compound  case  functional  remark  ground-state QTAIM charge of Ru [e]  Bader charge on core-ionised Ru, counting the hole's positive charge [e]
Ru(0001) surface with a 1/4 ML p(2×2) oxygen adlayer in hcp hollow sites  surface Ru atom (bonded to 9 Ru, and to N and Si of the adsorbate; 1.2 Å below the adsorbate-free surface's top heavy atom) beside reacted SiH2(NEt2)2 (split into C8H20N2Si (on O and Ru) and 2 × H (on Ru)), adsorbate coverage of 0.57 per nm²  r²SCAN on r²SCAN+rVV10 geometries  other products may be lower  0.13  -0.17